| formula | symmetry | functional | result |
|---|---|---|---|
| LuPdAs | P-62m | PBEsol, quasi-harmonic to first order | mean linear thermal expansion from 300 to 1000 K by PBEsol 13.7 10⁻⁶/K; mean linear thermal expansion at 300 K by PBEsol 13.4 10⁻⁶/K; mean Grüneisen parameter at 300 K by PBEsol 2.21; thermal pressure coefficient at 300 K by PBEsol 4.96 MPa/K |
| F6 Fr2 Na1 Y1 | Fm$\bar{3}$m | HSE06 with spin-orbit coupling | excess of the least direct gap over the band gap by HSE06 with spin-orbit coupling 0.00 eV; narrowing of HSE06's band gap by spin-orbit coupling 0.48 eV |